Simulation summary

[PW91] hexagonal ordered Hf0.25Zr0.75 in P6_3/mmc, No. 194 (remark: doubtful: it includes the strain energy of another functional's geometry): energy of formation = 0.01 eV per atom
[r²SCAN] orthorhombic AlGa2As3 in Cmc2_1, No. 36: energy of formation = -0.50 eV per atom